DFT results

When the (101) surface of Y5Ru4Ni in P4/mmm (13.2 Å film) is calculated with HSE06 (remark: doubtful: it includes the strain energy of another functional's geometry), the surface energy is 1.97 J/m². We ran PBEsol on MgZnSiGeO₆ in Cm and found that its volume is 8.8 Å³ per atom. When a slab cut parallel to the (100) plane of Pd₄Au₄Ag (about 8 Å thick (on the ordered crystal's own axes), with Cu for the outermost Au) is calculated with PBEsol, the mean distance to the nearest neighbour is 2.582 Å, the height between the outermost atoms is 6.663 Å and the distance from a replaced site to the nearest atom of the rest of the film is 2.519 Å. We ran HSE06 on the HfZrAg (100) surface in I4mm (8.0 Å film) and found that its work function is 3.28 eV.